CsCdAs, (100) film, thickness ≈ 9 Å, indices referred to the ordered cell, P substituted for the outermost As by DFT (LDA) -> conduction band minimum below the vacuum level 2.27 eV